Simulation summary

With RPBE + Boltzmann transport, we obtain for LiIr [P$\bar{6}$m2] (remark: the same calculation in r2SCAN missed its lab check) a ρ$_{ph}$ along the a axis at 295 K of 6.74 μΩ·cm, a phonon-limited electrical resistivity along c at 295 K of 1670 μΩ·cm and an average electrical resistivity over crystal directions at 295 K, phonon scattering only of 10.1 μΩ·cm. Calculations on an In atom (with a share of the trapped electrons; neighbours O at 2.20, 2.30 and 2.45 Å; nearest metal Ga at 3.03 Å; 2.65 Å from the defect) at interstitial H (charge -1; as a hydroxyl; nearest metals Zn at 2.4 Å, In at 2.7 Å, In at 2.8 Å, Ga at 2.8 Å and Ga at 3.0 Å) in amorphous In-Ga-Zn-O (In:Ga:Zn = 1:3:2) with DFT (r2SCAN) (remark: a learned potential made the glass; it may ionize in a larger cell; metals trap two of the electrons, and in HSE06 such forms are almost never as stable as charge +1) yield a change in s-orbital occupation in the atomic sphere relative to the same atom in the defect-free structure of 0.38. Calculations on SiMe3Cl adsorbed on amorphous Al2O3 with 7.2 F per nm² (undissociated, 0.90 molecules/nm²) with r2SCAN+rVV10 (remark: not checked against measurements; one small patch, and a learned potential made the glass; the surface is metastable, as it has a lower form) yield an E$_{ads}$ (negative for stable adsorption) of -1.01 eV. Calculations on 3-layer WSe$_2$ with AbA BaB AbA stacking (stacking order: bottom → top, anions: uppercase) with r2SCAN+rVV10 (remark: not checked against measurements) yield a calculated VBM–CBM gap of 1.33 eV. With ωB97X-D3(BJ), we obtain for gaseous Rh(EtCp)(C2H4)⁻ (doublet, anion of: (ethylcyclopentadienyl)(ethylene)rhodium) a shortest Rh–C bond length (central atom to ligand) of 2.072 Å, a longest Rh–C distance from the central atom to a ligand of 2.327 Å and a C2H4-Rh-EtCp angle of 161 degrees. Calculations on the reaction O-GaMe2* + H2O → O-GaMe(OH)* + CH4 (co-reactant's ligand exchange; following O-H* + GaMe3 → O-GaMe2* + CH4; the grafted Ga is bonded to one O and one OH of the surface) on wurtzite ZnO(0001) with a bridging hydroxyl coverage of 5.6 OH/nm² (surface supercell of 1.08 nm²) with r2SCAN+rVV10 (remark: the polar slab has an unscreened field) yield an interatomic distance of the newly created Ga-O bond in the reaction product of 1.90 Å and an interatomic distance of the newly created H-O bond in the reaction product of 0.98 Å. With r2SCAN+rVV10, we obtain for B-doped wurtzite AlN with B on 4.17% of cation sites (biaxially strained (+1%) (0001) film, single Al$_{46}$B$_2$N$_{48}$ SQS, coherent polarization reversal through the layered hexagonal phase) a spontaneous polarisation along c, taken as half the switched charge of 132.5 μC/cm², a mean anion–cation relative displacement of 1.139 Å and an average dynamical charge per anion along the switching path of -2.99 e. Calculations on the gas-phase reaction ScEt3 → ScHEt2 + C2H4 with r2SCAN-D4//PBE0-D3(BJ) (remark: not checked against measurements; the saddle lies below the separated products) yield a H$_{TS}$ − H$_{reactants}$ at 298 K, single step of 74.8 kJ mol⁻¹.